When the (100) surface of ZrO2 (space group Pca21) (10.5 Å film) is calculated with PW91, the EA is 3.8 eV. When ZrO2 (phase not stated) is measured, the electron affinity is 2.5 eV.

We ran r²SCAN+D3(BJ)-ATM on a neutral native O interstitial in Ba$_2$IrO$_4$ (space group I4/mmm) (35 atoms per supercell, pure elements as reference) and found that its defect formation energy is 1.3 eV.

When KSrCO$_3$F(11$\bar{2}$0) (space group P$\bar{6}$m2) (film thickness 13.1 Å) is calculated with PBEsol, the surface energy γ is 0.5 J/m².

We ran HSEsol on a neutral Ge vacancy in SnGeO2 (space group P4/nmm) (32-atom cell) and found that its calculated largest energy gap near the Fermi level is 0.882 eV and its calculated E$_{LUMO}$ − E$_{HOMO}$ is 0.000 eV.

When neutral antisite Pb on the Br sublattice in laurionite-type HPbOBr (32-site supercell) is calculated with TPSS, the net spin magnetic moment per cell is 3 Bohr magnetons and the largest local magnetic moment (spin contribution) is 1.204 Bohr magnetons.

When an ultrathin sheet of NbMoSe$_4$ (space group Cm) (2L) is calculated with PBE, the electron work function is 5.5 eV.

When YSc$_4$N$_5$ (space group I4/mmm) is calculated with revPBE, the electronic density of states near the Fermi level (within about 0.4 eV) is 0.038 states/eV per atom.

When the (11$\bar{2}$0) facet of CuCrSe$_2$ (copper chromium diselenide) (space group R3m) (film thickness 5.5 Å) is calculated with PBEsol, the electronic density of states near the Fermi level (within about 0.2 eV) is 0.452 states/eV per atom, the spin polarisation near the Fermi level is 100 % and the largest local magnetic moment (spin contribution) is 3.125 Bohr magnetons.

When a neutral H interstitial in CsCl-type LiHg (space group Pm-3m) (32-atom cell) is calculated with SCAN, the electronic density of states near the Fermi level (within about 0.4 eV) is 0.287 states/eV per atom.

When neutral antisite Se on the Sn sublattice (site 4 of 4) in Sn$_4$GeSeTe$_4$ (space group Cm) (30 atoms per supercell, pure elements as reference) is calculated with LDA (remark: doubtful: it includes the strain energy of another functional's geometry), the defect formation energy is 1.3 eV.

When a sheet of Sn3TeSSe4 is calculated with r²SCAN (remark: doubtful), the EA is 5.1 eV.

When SiO2 (space group I-4) is calculated with PBE0@PBE, the calculated band gap is 8.2 eV. As measured, SiO2 (phase not stated) has a band gap of 9.0 eV (indirect).

We ran PBE+D3(BJ) on neutral antisite Se on the Mo sublattice in 2H-molybdenum diselenide (24-atom simulation cell, Mo-rich chemical potentials) and found that its defect formation energy is 6.1 eV.

We ran PBE on AgCuSn(001) (space group I4/mmm) (film thickness 12.8 Å) and found that its surface energy γ is 0.4 J/m².

We ran HSE06 on a (001)-oriented slab of TiO$_2$ (titanium dioxide) (around 14 angstroms thick, outermost oxygen swapped out for selenium) and found that its EA is 4.6 eV.

When Zn2CdS3 (space group Cmc21) is calculated with PBE, the volume is 22 Å³ per atom.

When SbVO$_4$ (space group I$\bar{4}$m2) is calculated with PBEsol (remark: not the ground state; doubtful), the largest local magnetic moment (spin contribution) is 1.331 Bohr magnetons.

When B1 indium nitride(001) (film thickness 7.0 Å) is calculated with PW91 (remark: doubtful: it includes the strain energy of another functional's geometry), the surface energy γ is 0.7 J/m².

We ran PBE on the (110) surface of NiCoAl (space group F-43m) (7.8 Å film) and found that its electron work function is 4.6 eV.

We ran r²SCAN on the (001) surface of Mn2IrPt (space group C2/m) (4.3 Å film) (remark: not the ground state) and found that its electron work function is 4.6 eV.

We ran PBE on the (110) surface of Ni2ZnCu (space group Fm-3m) (8.0 Å film) (remark: doubtful) and found that its electronic density of states near the Fermi level (within about 0.2 eV) is 0.566 states/eV per atom.

We ran PBE on the (001) surface of RuPtGeSi (space group P21) (9.9 Å film) and found that its electron work function is 4.4 eV.

We ran WC on AlBN$_2$(11$\bar{2}$0) (space group P3m1) (film thickness 8.6 Å) and found that its EA is 2.3 eV.

We ran LDA on Mg$_2$CdHg$_2$S$_2$Te$_3$(010) (space group Cm) (film thickness 6.5 Å) and found that its average nearest-neighbor distance ⟨d$_{NN}$⟩ is 2.557 Å, its distance between the top and bottom atomic planes of the slab is 5.049 Å and its minimum atomic pair distance r$_{min}$ is 2.372 Å.

When an ultrathin sheet of CdMnCl$_4$ is calculated with PBE+U (remark: doubtful), the direction-averaged hole mass m$_h$ (harmonic mean) is 1.150 m₀.

We ran PBE+D3(BJ) on the neutral Cd vacancy (site 2 of 2) in MgCd$_2$Zn$_3$O$_6$ (space group P3m1) (36-site supercell) (remark: doubtful: the moment doesn't fit the electron count, so bands are partly filled on this k-mesh) and found that its net spin magnetic moment per cell is 0.788 Bohr magnetons and its largest local magnetic moment (spin contribution) is 0.115 Bohr magnetons.

We ran rev-vdW-DF2 on ThGeTe (space group I4/mmm) (remark: doubtful) and found that its electronic density of states near the Fermi level (within about 0.4 eV) is 0.260 states/eV per atom.

When Sc substituting for La in CsCl-type LaHg (space group Pm-3m) (1 in 16) is calculated with rSCAN (remark: doubtful: it includes the strain energy of another functional's geometry), the substitution energy E$_{sub}$ is 0.5 eV.

We ran PBE+D4 on neutral antisite Al on the As sublattice (next to 1 Al and 3 Ga) in GaAl$_5$N$_3$As$_3$ (space group P3m1) (48-site supercell) and found that its electronic density of states near the Fermi level (within about 0.4 eV) is 0.089 states/eV per atom.

We ran PBE+D3(BJ) on a Bi dopant on a Sb site in SbGaSe$_2$Te (space group R3m) (1 out of 7) and found that its lattice parameter a is 3.934 Å, its lattice constant c is 28.13 Å, its average nearest-neighbor distance at the 6-coordinate dopant site is 3.001 Å and its relative change in volume per atom is 0.535 %.

When Ti$_2$AuCu (space group P4mm) is calculated with PET-OMAD-S (machine-learned potential), the volume is 15 Å³ per atom.

When the (101) surface of Ir2ZnB2 (space group I4/mmm) (8.7 Å film) is calculated with PET-OMat-S (machine-learned potential), the surface energy γ is 1.9 J/m².